Formula & Space group & Method & Remark & Magnetic moment [μB per atom] \\
\hline
pyrite-type MnTe2 & Pa-3 & BEEF-vdW & in its own antiferromagnetic order & 0.00 \\